{"formula": "bare Si(100), with buckled dimers (p(2×2)) versus amorphous HfO2 with 6.7 OH per nm²", "case": "initial uptake of Si2H6 with no inhibitor, precursor at 10 Pa", "xc": "transition-state theory on HSE06-D3(BJ)//r²SCAN+rVV10 (no better than guessing on published processes)", "remark": "r2SCAN+rVV10 missed its lab check on sticking probabilities; first steps on ideal surfaces, not a film's selectivity; one patch of a glass that a learned potential made; the limits are for a further step that takes 1 s or no time; this approach missed its lab check on selectivity", "lower limit of log10 of the uptake rate on bare Si over that on HfO2 (500 °C)": 2.4, "lower limit of log10 of the uptake rate on bare Si over that on HfO2 (600 °C)": 1.5, "upper limit of log10 of the uptake rate on bare Si over that on HfO2 (500 °C)": 3.8, "upper limit of log10 of the uptake rate on bare Si over that on HfO2 (600 °C)": 3.4}